Au₂AsPO₈ (space group C2, no. 5) by rMGGAC => orientationally averaged effective hole mass (harmonic average) 2.644 m_e